Task: estimate the MACE-MPA-0 (machine-learned potential) result for La2Co2B3C (space group P1).
Answer: volume 14 Å³/atom